Relaxed structures from a DFT study of these cases:
- an O vacancy with added N near the interface of amorphous HfO2 on amorphous SiO2
- an O vacancy near the interface of amorphous HfO2 on amorphous SiO2

They can include metastable forms and reference structures, such as a clean host or a free molecule. Learned potentials proposed many of the starting structures, and made any amorphous part.

A periodic cell (Hf40NO149Si35, charge +2, net moment 1 μB), relaxed in HSE06:
225
Lattice="11 0 0 0 11 0 0 0 24.3671" pbc="T T T"
O 7.19 3.806 0.134
Hf 7.996 7.462 0.112
Si 8.061 2.431 0.199
Hf 3.342 10.731 0.207
O 1.364 3.248 0.459
Hf 4.358 7.569 0.848
O 7.024 1.352 0.898
O 1.01 8.72 0.852
O 9.384 2.78 1.128
O 6.223 8.129 1.14
Hf 10.857 4.396 1.213
O 9.065 8.885 1.25
O 1.706 0.353 1.351
Hf 7.252 10.162 1.373
Hf 10.818 10.519 1.553
O 4.094 0.924 1.825
O 3.591 9.334 1.816
O 8.569 6.359 1.887
O 8.921 0.221 2.012
Hf 2.453 2.202 1.967
O 0.651 5.897 2.264
O 3.43 6.75 2.438
O 4.159 3.441 2.509
Hf 5.682 1.986 2.681
O 5.902 10.824 2.91
O 7.357 3.075 2.999
O 10.991 1.112 3.117
O 1.269 3.407 3.146
Hf 1.525 7.684 3.098
Hf 9.214 8.043 3.113
O 0.004 9.114 3.053
Hf 9.151 1.884 3.159
O 9.768 4.176 3.195
O 7.537 9.056 3.17
Hf 7.876 5.032 3.336
Hf 3.715 10.491 3.429
Hf 4.017 5.201 3.658
O 5.967 5.566 3.69
O 2.58 1.124 3.834
Hf 0.35 4.999 4.304
O 10.828 7.091 4.338
O 2.684 8.797 4.364
O 8.062 0.599 4.468
O 2.158 5.973 4.537
O 8.276 6.703 4.519
O 5.289 1.728 4.588
Hf 6.71 9.998 4.712
Hf 1.086 1.908 4.894
O 4.698 10.102 5.075
O 9.961 2.291 5.181
O 3.911 3.928 5.296
O 8.987 9.209 5.436
O 7.615 4.411 5.509
O 6.119 8.153 5.503
O 4.423 6.321 5.559
O 1.295 3.817 5.671
O 0.331 0.153 5.801
Hf 6.511 6.22 5.818
Hf 9.31 0.283 6.023
O 10.148 5.272 6.007
Hf 9.725 7.345 6.108
Hf 4.068 8.389 6.064
Hf 4.438 2.286 6.272
Hf 2.715 5.173 6.532
O 2.495 1.651 6.565
Hf 9.091 3.582 6.609
N 6.492 10.81 6.853
O 8.327 1.725 7.111
O 8.059 6.796 7.125
O 0.389 8.04 7.082
O 5.271 0.338 7.221
O 2.779 9.789 7.327
O 3.078 7.044 7.389
Hf 0.802 10.032 7.389
O 5.844 2.853 7.665
O 9.727 10.424 7.809
O 3.413 3.739 7.901
O 5.038 8.729 7.886
O 0.03 3.037 7.956
O 1.231 5.477 7.983
O 5.844 5.782 8.051
Hf 6.848 1.178 8.467
Hf 1.866 2.245 8.453
O 8.794 4.221 8.521
Hf 1.629 7.356 8.75
O 0.909 0.491 8.789
Hf 7.84 6.067 8.995
Hf 4.025 10.229 8.972
Hf 10.843 4.595 9.239
O 3.542 1.247 9.289
Hf 5.083 4.049 9.262
O 9.829 6.467 9.291
Hf 4.918 7.342 9.331
O 0.427 8.954 9.495
O 3.162 8.455 9.628
O 6.084 10.514 9.621
O 8.493 1.3 9.732
O 6.94 7.642 9.78
Hf 10.064 10.883 9.802
O 3.826 5.764 9.915
O 6.02 2.289 10.126
O 1.406 3.484 10.23
O 6.848 4.714 10.228
O 1.1 6.248 10.475
O 9.069 9.291 10.637
Hf 7.996 3.072 10.722
O 9.897 3.726 10.938
Hf 10.427 7.699 10.891
O 3.962 3.603 10.98
Hf 7.054 9.364 11.026
O 5.107 8.348 11.233
O 3.828 10.556 11.218
O 10.821 0.866 11.255
Hf 4.222 1.629 11.351
Hf 2.598 5.058 11.473
Hf 0.335 2.598 11.921
O 8.992 6.659 11.87
O 7.419 10.946 12.106
Si 4.173 9.297 12.188
O 2.409 1.859 12.316
O 7.818 2.51 12.536
O 0.396 7.905 12.55
O 5.437 1.507 12.854
O 7.29 8.21 12.947
Si 7.016 1.188 13.05
O 1.073 4.352 12.958
O 3.524 5.889 12.984
O 2.967 8.68 13.046
Si 8.432 7.062 13.312
O 5.275 9.741 13.325
Si 1.917 1.425 13.849
O 0.398 1.929 13.794
O 2.041 10.855 13.992
Si 0.102 7.626 14.108
Si 6.19 8.666 14.123
O 7.756 5.873 14.152
O 9.687 4.188 14.264
O 9.498 7.816 14.268
Si 0.282 4.578 14.427
Si 4.355 6.038 14.363
O 5.378 7.315 14.358
Si 2.351 9.354 14.408
O 7.468 0.876 14.556
O 5.107 4.62 14.597
O 0.48 6.161 14.622
O 2.873 2.17 14.882
O 0.998 8.67 14.933
Si 8.446 4.785 15.155
O 7.08 9.358 15.268
O 3.428 9.315 15.605
O 7.258 3.841 15.749
O 3.509 6.311 15.727
Si 7.668 10.831 15.75
O 0.743 3.884 15.801
Si 5.64 3.934 15.977
O 4.978 2.486 16.29
O 9.187 10.893 16.325
Si 3.434 2.02 16.393
O 9.173 5.487 16.412
O 3.133 0.531 16.907
O 0.299 1.438 16.865
O 6.735 0.267 16.971
Si 0.905 2.949 17.111
Si 3.357 9.96 17.092
O 5.1 4.857 17.21
Si 4.241 6.242 17.184
O 2.506 2.927 17.361
O 5.372 7.377 17.406
Si 10.02 0.652 17.505
O 4.726 9.835 17.865
Si 8.97 5.733 17.991
O 2.327 9.108 17.999
O 7.689 6.623 18.212
Si 6.158 10.412 18.189
O 9.163 1.803 18.286
O 3.13 6.536 18.321
O 0.163 3.493 18.447
O 7.039 9.097 18.529
O 10.247 6.497 18.594
Si 6.486 7.574 18.564
O 8.706 4.338 18.75
O 10.417 10.588 18.668
Si 9.704 3.124 19.065
Si 2.601 7.898 19.056
O 6.053 0.393 19.437
O 1.252 7.578 19.822
O 5.939 7.17 20.035
Si 10.715 7.193 19.963
O 3.65 8.379 20.206
Si 9.909 10.169 20.154
O 9.893 8.559 20.273
O 8.44 10.761 20.454
Si 7.063 0.565 20.656
O 9.728 2.928 20.688
O 7.274 2.14 20.839
Si 4.752 7.559 21.056
O 10.565 6.132 21.194
O 10.886 10.813 21.284
Si 8.422 2.913 21.648
O 4.032 6.243 21.666
O 6.3 10.996 21.947
O 7.87 4.381 22.031
O 5.405 8.5 22.228
O 1.064 1.784 22.581
Si 0.422 0.277 22.717
O 2.684 4.055 22.663
O 5.282 4.194 22.718
Si 3.946 5.112 22.828
Si 10.667 6.491 22.766
O 1.018 7.427 22.874
Si 6.122 9.768 22.929
O 8.62 2.117 23.07
O 1.692 10.208 23.087
Si 6.754 4.665 23.173
O 9.419 7.373 23.181
Si 2.09 2.742 23.389
O 6.758 6.193 23.606
Si 1.607 8.626 23.725
O 7.503 9.39 23.695
O 10.713 5.247 23.83
O 3.228 8.592 23.85
O 10.487 0.063 23.987
O 3.202 1.777 24.062
O 3.916 5.877 24.247
O 5.292 10.353 24.211

A periodic cell (Hf40NO149Si35, charge +1), relaxed in HSE06:
225
Lattice="11 0 0 0 11 0 0 0 24.3671" pbc="T T T"
O 7.021 3.686 0.069
Hf 8.046 7.352 0.134
Si 7.984 2.379 0.17
Hf 3.334 10.755 0.222
O 0.807 8.694 0.494
O 1.189 3.263 0.562
O 7.029 1.269 0.942
Hf 4.357 7.597 0.895
O 9.307 2.827 1.047
Hf 10.611 4.643 1.123
O 6.269 8.031 1.239
O 1.641 0.225 1.296
Hf 10.839 10.317 1.286
O 9.037 8.697 1.413
O 8.748 5.818 1.48
Hf 7.288 10.089 1.474
O 9.072 0.153 1.873
O 3.988 0.9 1.869
O 3.476 9.28 1.852
Hf 2.219 2.085 2.06
O 0.67 5.852 2.304
O 4.21 3.399 2.546
O 3.459 6.707 2.474
Hf 5.659 1.969 2.685
O 0.213 1.446 2.948
O 5.83 10.805 2.911
Hf 9.295 1.883 3.014
O 7.391 3.016 2.951
O 0.218 9.08 2.967
O 9.839 4.097 3.235
Hf 7.919 4.94 3.179
Hf 1.663 7.598 3.249
O 7.601 9.237 3.344
O 1.579 3.467 3.429
Hf 9.349 8.293 3.41
Hf 3.702 10.449 3.489
O 6.018 5.561 3.572
Hf 4.048 5.104 3.681
O 2.594 1.04 3.92
O 8.283 0.593 4.252
Hf 0.422 4.953 4.325
O 8.35 6.695 4.299
O 10.927 7.061 4.434
O 2.779 8.761 4.457
O 5.46 1.67 4.648
O 2.229 5.973 4.6
Hf 6.644 10.311 4.803
Hf 1.192 1.983 5.022
O 10.059 2.253 5.238
O 4.655 10.241 5.22
O 9.372 9.092 5.341
O 3.977 3.926 5.361
O 7.626 4.443 5.393
O 4.563 6.389 5.534
O 6.228 8.351 5.499
Hf 6.608 6.371 5.559
O 0.477 0.09 5.69
O 1.319 3.89 5.835
Hf 9.421 0.207 5.888
O 10.12 5.19 6.01
Hf 9.867 7.231 6.226
Hf 4.164 8.432 6.162
Hf 4.518 2.209 6.359
Hf 8.999 3.557 6.503
O 2.498 1.69 6.627
Hf 2.796 5.158 6.601
N 7.397 0.178 6.672
O 8.059 1.542 6.791
O 8.044 6.778 7.031
O 0.476 7.989 7.131
Hf 0.869 10.021 7.314
O 3.172 7.024 7.44
O 2.812 9.71 7.357
O 4.841 0.583 7.61
O 5.923 2.916 7.68
O 9.847 10.429 7.722
O 5.092 8.772 7.942
O 10.992 2.972 8.016
O 3.444 3.707 7.974
O 1.266 5.476 8.018
O 5.784 5.778 8.193
Hf 6.643 1.055 8.443
O 8.75 4.186 8.397
Hf 1.857 2.252 8.521
O 0.963 0.435 8.743
Hf 1.698 7.365 8.811
Hf 7.764 6.02 8.937
Hf 3.983 10.341 9.012
Hf 10.808 4.59 9.189
O 9.773 6.455 9.214
Hf 5.077 4.059 9.311
Hf 4.907 7.378 9.366
O 0.42 8.926 9.512
O 8.444 1.235 9.573
O 3.341 1.305 9.564
O 3.169 8.487 9.678
O 6.053 10.465 9.665
Hf 10.08 10.86 9.709
O 6.951 7.61 9.802
O 3.752 5.812 9.954
O 5.949 2.251 10.152
O 6.9 4.646 10.232
O 1.373 3.541 10.265
O 1.041 6.271 10.492
Hf 7.977 2.958 10.645
O 9.063 9.307 10.596
O 9.836 3.74 10.878
Hf 10.393 7.679 10.854
Hf 7.063 9.336 11.033
O 10.771 0.945 11.14
O 3.966 3.667 11.075
O 5.118 8.341 11.302
O 3.867 10.589 11.296
Hf 4.162 1.684 11.458
Hf 2.563 5.089 11.492
Hf 0.262 2.641 11.905
O 8.947 6.676 11.86
O 7.369 10.907 12.147
Si 4.176 9.308 12.228
O 2.327 1.895 12.363
O 7.862 2.441 12.488
O 0.319 7.927 12.544
O 5.441 1.546 12.929
O 1.025 4.366 12.972
O 3.468 5.931 13.027
O 7.254 8.216 12.981
O 2.921 8.705 13.035
Si 7.006 1.179 13.066
Si 8.386 7.052 13.304
O 5.225 9.742 13.419
O 0.289 1.952 13.788
Si 1.801 1.432 13.865
O 1.895 10.858 13.978
O 7.703 5.846 14.116
Si 0.042 7.628 14.099
Si 6.168 8.672 14.169
O 9.65 4.181 14.269
O 9.44 7.791 14.286
Si 0.24 4.587 14.431
Si 4.317 6.055 14.389
O 5.365 7.314 14.422
Si 2.272 9.37 14.38
O 7.447 0.89 14.586
O 5.054 4.622 14.601
O 0.431 6.169 14.623
O 2.779 2.129 14.915
O 0.944 8.659 14.932
Si 8.392 4.774 15.129
O 7.066 9.371 15.311
O 3.357 9.362 15.566
O 7.216 3.816 15.724
O 0.711 3.92 15.819
O 3.483 6.31 15.768
Si 7.689 10.838 15.761
Si 5.601 3.912 15.959
O 9.24 10.908 16.242
O 4.945 2.458 16.257
Si 3.399 2.01 16.401
O 9.091 5.5 16.386
O 0.323 1.466 16.832
O 3.111 0.543 16.977
O 6.871 0.266 17.074
Si 0.908 2.976 17.114
Si 3.363 9.967 17.061
O 5.076 4.816 17.214
Si 4.226 6.207 17.213
Si 10.038 0.67 17.438
O 2.509 2.962 17.363
O 5.358 7.333 17.456
O 4.797 9.821 17.696
Si 8.95 5.729 17.969
O 2.381 9.101 17.999
O 9.177 1.81 18.232
Si 6.183 10.368 18.202
O 7.657 6.567 18.285
O 3.127 6.503 18.362
O 0.179 3.479 18.474
O 10.232 6.541 18.495
Si 6.46 7.525 18.62
O 7.024 9.04 18.583
O 10.418 10.589 18.583
O 8.733 4.334 18.737
Si 9.706 3.106 19.056
Si 2.615 7.891 19.057
O 5.979 0.267 19.504
O 1.23 7.594 19.759
Si 10.687 7.231 19.871
O 5.901 7.12 20.086
Si 9.922 10.209 20.079
O 3.649 8.39 20.217
O 9.888 8.603 20.204
O 8.454 10.79 20.407
Si 7.041 0.513 20.673
O 9.673 2.879 20.674
O 7.206 2.1 20.801
O 10.468 6.178 21.091
Si 4.724 7.558 21.099
O 10.951 10.885 21.14
Si 8.359 2.862 21.624
O 3.934 6.287 21.711
O 7.814 4.328 22.012
O 6.377 10.953 22.023
O 5.419 8.487 22.258
Si 0.472 0.329 22.588
O 1.024 1.869 22.572
Si 10.68 6.595 22.64
O 1.051 7.517 22.573
O 5.202 4.229 22.656
O 2.602 4.114 22.791
Si 3.881 5.146 22.871
O 1.776 10.286 22.931
O 8.538 2.052 23.039
Si 6.154 9.723 23.002
Si 6.685 4.627 23.141
O 9.44 7.451 23.155
Si 1.971 2.807 23.511
Si 1.626 8.676 23.497
O 6.775 6.153 23.579
O 10.813 5.36 23.69
O 10.489 0.019 23.8
O 3.209 8.612 23.844
O 7.517 9.331 23.793
O 3.078 1.803 24.143
O 3.943 5.918 24.282
O 5.284 10.274 24.274

A periodic cell (Hf40NO149Si35, charge +1, net moment 2 μB), relaxed in HSE06:
225
Lattice="11 0 0 0 11 0 0 0 24.3671" pbc="T T T"
O 7.042 3.684 0.07
Hf 8.043 7.344 0.139
Si 8.001 2.374 0.173
Hf 3.337 10.755 0.222
O 1.2 3.269 0.57
O 0.832 8.746 0.588
O 7.043 1.257 0.915
Hf 4.339 7.592 0.878
O 9.305 2.798 1.088
Hf 10.605 4.611 1.147
O 6.247 8.016 1.173
O 1.674 0.252 1.299
O 9.058 8.719 1.371
Hf 7.267 10.082 1.418
Hf 10.84 10.405 1.396
O 8.732 5.864 1.555
O 4.017 0.893 1.874
O 3.503 9.293 1.86
O 9.002 0.12 2.003
Hf 2.257 2.097 2.054
O 0.665 5.842 2.296
O 4.168 3.39 2.524
O 3.455 6.706 2.47
Hf 5.657 1.961 2.696
O 0.143 1.345 2.917
O 5.88 10.789 2.913
O 7.385 3.003 2.995
O 0.194 9.099 3.006
Hf 9.233 1.861 3.088
O 9.826 4.088 3.241
Hf 1.644 7.609 3.227
O 7.516 9.031 3.216
Hf 7.922 4.954 3.252
O 1.506 3.418 3.414
Hf 9.344 8.232 3.359
Hf 3.751 10.456 3.49
Hf 4.031 5.097 3.672
O 6.003 5.494 3.665
O 2.551 0.995 3.908
Hf 0.397 4.953 4.327
O 8.148 0.54 4.392
O 8.367 6.649 4.38
O 10.914 7.072 4.392
O 2.781 8.756 4.447
O 5.315 1.704 4.614
O 2.198 5.966 4.582
Hf 6.736 10 4.736
Hf 1.148 1.948 4.991
O 10.006 2.245 5.189
O 4.758 10.138 5.175
O 3.906 3.908 5.332
O 9.222 9.105 5.267
O 7.66 4.397 5.475
O 6.188 8.145 5.488
O 4.484 6.307 5.569
O 0.343 0.117 5.741
Hf 6.548 6.189 5.734
O 1.289 3.854 5.818
Hf 9.314 0.283 6
O 10.167 5.243 6.028
Hf 4.141 8.376 6.12
Hf 9.818 7.246 6.179
Hf 4.47 2.223 6.343
O 2.462 1.659 6.614
Hf 9.08 3.546 6.613
Hf 2.76 5.159 6.576
N 7.211 10.508 6.897
O 8.272 1.711 7.05
O 8.065 6.782 7.076
O 0.445 8.001 7.103
O 2.776 9.736 7.33
Hf 0.819 10.021 7.337
O 3.161 7.026 7.442
O 4.956 0.57 7.514
O 5.905 2.944 7.632
O 9.741 10.343 7.749
O 3.424 3.709 7.945
O 5.087 8.776 7.894
O 10.969 3.039 7.997
O 1.261 5.489 8.027
O 5.839 5.797 8.075
Hf 6.728 1.122 8.385
Hf 1.831 2.265 8.49
O 8.767 4.23 8.499
O 0.851 0.495 8.711
Hf 1.683 7.383 8.786
Hf 4.032 10.343 8.938
Hf 7.799 6.064 8.969
Hf 10.82 4.63 9.232
Hf 5.088 4.065 9.263
O 9.8 6.489 9.258
Hf 4.907 7.389 9.334
O 3.345 1.285 9.471
O 0.435 8.954 9.494
O 3.187 8.498 9.64
O 8.45 1.255 9.664
O 6.068 10.509 9.651
Hf 10.04 10.898 9.736
O 6.94 7.647 9.786
O 3.806 5.8 9.926
O 5.975 2.267 10.081
O 6.856 4.696 10.228
O 1.378 3.536 10.255
O 1.079 6.288 10.494
O 9.063 9.317 10.613
Hf 7.976 3.019 10.653
O 9.854 3.743 10.916
Hf 10.413 7.723 10.865
O 3.968 3.645 11.014
Hf 7.05 9.373 11.02
O 10.809 0.913 11.177
O 5.117 8.348 11.272
O 3.858 10.586 11.253
Hf 4.169 1.665 11.397
Hf 2.59 5.084 11.469
Hf 0.284 2.629 11.908
O 8.975 6.688 11.86
Si 4.173 9.313 12.196
O 7.396 10.924 12.153
O 2.359 1.89 12.343
O 7.831 2.481 12.487
O 0.344 7.953 12.55
O 5.432 1.542 12.876
O 1.053 4.365 12.962
O 3.5 5.923 12.998
O 7.267 8.224 12.966
O 2.934 8.706 13.024
Si 7.002 1.198 13.054
Si 8.405 7.069 13.3
O 5.237 9.749 13.374
O 0.329 1.952 13.789
Si 1.843 1.438 13.854
O 1.942 10.865 13.979
O 7.728 5.861 14.117
Si 0.061 7.641 14.101
Si 6.175 8.684 14.142
O 9.669 4.187 14.26
O 9.459 7.81 14.283
Si 0.262 4.592 14.419
Si 4.338 6.058 14.369
O 5.373 7.325 14.399
Si 2.299 9.371 14.377
O 7.43 0.918 14.582
O 5.079 4.63 14.591
O 0.448 6.176 14.608
O 2.813 2.153 14.898
O 0.968 8.669 14.935
Si 8.416 4.785 15.127
O 7.062 9.392 15.287
O 3.386 9.353 15.563
O 7.235 3.835 15.727
O 3.493 6.313 15.74
O 0.729 3.924 15.808
Si 7.675 10.859 15.752
Si 5.619 3.927 15.956
O 4.96 2.474 16.261
O 9.221 10.923 16.255
Si 3.413 2.022 16.392
O 9.127 5.501 16.384
O 0.315 1.472 16.835
O 3.117 0.546 16.944
O 6.839 0.277 17.056
Si 0.909 2.981 17.107
Si 3.362 9.97 17.055
O 5.082 4.835 17.203
Si 4.224 6.221 17.193
Si 10.027 0.685 17.45
O 2.511 2.958 17.358
O 5.351 7.352 17.441
O 4.778 9.83 17.729
Si 8.959 5.747 17.964
O 2.366 9.108 17.985
O 9.165 1.833 18.227
O 7.661 6.594 18.236
Si 6.173 10.384 18.2
O 3.114 6.513 18.331
O 0.175 3.495 18.46
O 10.235 6.556 18.509
Si 6.46 7.539 18.601
O 7.018 9.058 18.575
O 10.414 10.62 18.612
O 8.731 4.359 18.741
Si 2.611 7.897 19.042
Si 9.703 3.127 19.05
O 5.978 0.301 19.491
O 1.239 7.603 19.771
Si 10.696 7.239 19.887
O 5.912 7.12 20.067
Si 9.911 10.219 20.103
O 3.659 8.383 20.193
O 9.895 8.611 20.215
O 8.432 10.782 20.407
Si 7.03 0.522 20.673
O 9.68 2.892 20.666
O 7.213 2.104 20.818
O 10.492 6.18 21.104
Si 4.727 7.547 21.079
O 10.899 10.891 21.203
Si 8.373 2.869 21.627
O 3.944 6.269 21.686
O 7.817 4.332 22.007
O 6.347 10.95 22.008
O 5.404 8.477 22.246
Si 0.434 0.337 22.648
O 1.008 1.869 22.601
O 5.205 4.217 22.663
Si 10.661 6.587 22.661
O 1.024 7.518 22.652
O 2.599 4.109 22.777
Si 3.882 5.138 22.856
O 8.573 2.068 23.043
Si 6.143 9.714 22.983
O 1.737 10.291 22.969
Si 6.69 4.619 23.142
O 9.412 7.447 23.137
Si 1.975 2.808 23.515
O 6.779 6.142 23.577
Si 1.595 8.692 23.56
O 10.762 5.348 23.714
O 7.515 9.328 23.76
O 10.472 0.053 23.886
O 3.193 8.627 23.851
O 3.092 1.812 24.146
O 3.928 5.918 24.262
O 5.292 10.273 24.267

A periodic cell (Hf40NO149Si35, net moment 1 μB), relaxed in HSE06:
225
Lattice="11 0 0 0 11 0 0 0 24.3671" pbc="T T T"
O 7.028 3.696 0.065
Hf 8.042 7.359 0.15
Si 7.984 2.383 0.183
Hf 3.327 10.771 0.215
O 1.2 3.271 0.556
O 0.801 8.754 0.554
O 7.018 1.27 0.92
Hf 4.334 7.607 0.888
O 9.296 2.814 1.076
Hf 10.594 4.621 1.146
O 6.246 8.02 1.201
O 1.656 0.26 1.273
O 9.038 8.724 1.39
Hf 10.825 10.411 1.381
O 8.727 5.844 1.507
Hf 7.265 10.092 1.462
O 3.985 0.91 1.866
O 3.474 9.294 1.854
O 9.004 0.148 1.973
Hf 2.221 2.1 2.063
O 0.663 5.853 2.285
O 4.164 3.397 2.532
O 3.451 6.713 2.465
Hf 5.645 1.967 2.699
O 0.152 1.375 2.883
O 5.835 10.808 2.902
O 7.374 3.017 2.974
O 0.203 9.114 2.983
Hf 9.238 1.88 3.099
O 9.82 4.118 3.221
Hf 7.911 4.966 3.224
Hf 1.635 7.617 3.221
O 7.544 9.126 3.277
O 1.501 3.438 3.412
Hf 9.341 8.275 3.399
Hf 3.711 10.461 3.486
O 5.996 5.52 3.635
Hf 4.027 5.105 3.68
O 2.535 1.012 3.908
Hf 0.398 4.972 4.325
O 8.352 6.673 4.337
O 8.176 0.588 4.363
O 10.926 7.085 4.392
O 2.752 8.761 4.448
O 5.348 1.695 4.629
O 2.205 5.973 4.582
Hf 6.66 10.103 4.794
Hf 1.13 1.97 5.001
O 10.014 2.316 5.162
O 4.673 10.176 5.192
O 3.904 3.907 5.33
O 9.321 9.077 5.296
O 7.658 4.433 5.434
O 6.164 8.194 5.459
O 4.498 6.312 5.568
O 0.319 0.149 5.69
Hf 6.564 6.244 5.688
O 1.292 3.877 5.82
O 10.186 5.283 6.014
Hf 9.227 0.307 6.068
Hf 4.132 8.386 6.134
Hf 9.85 7.288 6.206
Hf 4.464 2.218 6.35
O 2.442 1.657 6.614
Hf 9.087 3.603 6.567
Hf 2.765 5.159 6.585
N 7.306 10.622 6.727
O 8.32 1.818 7.086
O 8.069 6.793 7.06
O 0.476 8.03 7.127
Hf 0.842 10.071 7.244
O 2.791 9.713 7.346
O 3.166 7.022 7.45
O 4.874 0.597 7.562
O 5.918 2.913 7.613
O 9.833 10.311 7.768
O 3.432 3.695 7.943
O 5.088 8.754 7.897
O 0.009 3.04 8.01
O 1.265 5.508 8.029
O 5.841 5.781 8.085
Hf 6.763 1.015 8.277
Hf 1.842 2.251 8.503
O 8.809 4.251 8.47
O 0.905 0.464 8.694
Hf 1.686 7.41 8.794
Hf 7.8 6.039 8.948
Hf 4.033 10.345 8.949
Hf 10.832 4.63 9.229
Hf 5.118 4.024 9.25
O 9.798 6.491 9.265
Hf 4.912 7.374 9.333
O 3.326 1.28 9.524
O 8.452 1.156 9.639
O 0.438 8.938 9.581
O 6.097 10.454 9.602
O 3.196 8.488 9.662
Hf 10.105 10.816 9.733
O 6.944 7.606 9.804
O 3.813 5.787 9.931
O 5.972 2.222 10.074
O 6.89 4.637 10.194
O 1.395 3.545 10.273
O 1.083 6.276 10.496
Hf 7.984 2.927 10.597
O 9.072 9.28 10.645
O 9.851 3.708 10.891
Hf 10.419 7.681 10.892
O 3.992 3.643 11.02
Hf 7.062 9.353 10.994
O 10.84 0.914 11.146
O 5.132 8.335 11.291
O 3.903 10.585 11.266
Hf 4.197 1.67 11.401
Hf 2.603 5.075 11.451
Hf 0.286 2.627 11.893
O 8.982 6.648 11.899
Si 4.189 9.306 12.205
O 7.354 10.888 12.163
O 2.373 1.888 12.352
O 7.859 2.432 12.451
O 0.359 7.908 12.579
O 5.442 1.554 12.909
Si 7.005 1.181 13.05
O 1.038 4.36 12.972
O 3.497 5.912 13.007
O 7.271 8.209 12.98
O 2.932 8.709 13.02
Si 8.405 7.056 13.324
O 5.224 9.736 13.412
Si 1.839 1.432 13.848
O 0.325 1.945 13.782
O 1.926 10.858 13.992
Si 0.063 7.616 14.126
Si 6.178 8.67 14.149
O 7.72 5.859 14.153
O 9.657 4.17 14.278
O 9.46 7.799 14.308
Si 0.253 4.573 14.425
Si 4.334 6.048 14.371
O 5.375 7.311 14.415
Si 2.295 9.363 14.373
O 7.45 0.907 14.578
O 5.074 4.618 14.602
O 0.436 6.153 14.652
O 2.8 2.141 14.91
O 0.975 8.65 14.949
Si 8.409 4.772 15.144
O 7.064 9.379 15.299
O 3.382 9.349 15.563
O 7.228 3.819 15.744
O 3.49 6.303 15.748
Si 7.676 10.847 15.749
O 0.718 3.901 15.817
Si 5.612 3.915 15.964
O 4.951 2.464 16.273
O 9.22 10.909 16.261
Si 3.404 2.011 16.398
O 9.12 5.482 16.405
O 0.314 1.455 16.847
O 3.116 0.537 16.959
O 6.839 0.272 17.054
Si 0.904 2.966 17.115
Si 3.362 9.961 17.053
O 5.078 4.824 17.214
Si 4.224 6.213 17.197
O 2.505 2.946 17.37
O 5.354 7.341 17.443
Si 10.022 0.672 17.454
O 4.78 9.819 17.725
Si 8.954 5.734 17.98
O 2.366 9.101 17.985
O 9.162 1.821 18.235
Si 6.174 10.377 18.196
O 3.119 6.509 18.34
O 7.656 6.579 18.26
O 0.172 3.479 18.471
O 10.229 6.55 18.516
Si 6.458 7.535 18.606
O 7.022 9.051 18.568
O 10.405 10.604 18.612
O 8.729 4.346 18.76
Si 2.611 7.894 19.046
Si 9.7 3.112 19.063
O 5.976 0.287 19.492
O 1.235 7.597 19.766
Si 10.692 7.235 19.893
O 5.904 7.128 20.072
Si 9.906 10.214 20.107
O 3.654 8.391 20.195
O 9.893 8.607 20.222
O 8.425 10.774 20.411
Si 7.024 0.517 20.677
O 9.672 2.877 20.678
O 7.207 2.1 20.808
O 10.484 6.178 21.107
Si 4.722 7.559 21.087
O 10.9 10.9 21.188
Si 8.359 2.865 21.634
O 3.933 6.281 21.685
O 7.808 4.332 22.001
O 6.342 10.954 22.013
O 5.403 8.489 22.247
Si 0.434 0.347 22.636
O 1 1.881 22.583
O 1.023 7.527 22.629
O 5.202 4.235 22.654
Si 10.661 6.594 22.665
O 2.597 4.119 22.771
Si 3.877 5.15 22.858
O 1.736 10.299 22.947
O 8.544 2.064 23.046
Si 6.14 9.722 22.999
Si 6.686 4.636 23.14
O 9.412 7.454 23.141
Si 1.973 2.812 23.505
Si 1.589 8.701 23.544
O 6.778 6.161 23.564
O 10.774 5.353 23.706
O 3.184 8.631 23.845
O 7.508 9.338 23.776
O 10.463 0.06 23.862
O 3.096 1.807 24.1
O 3.928 5.932 24.261
O 5.276 10.271 24.271
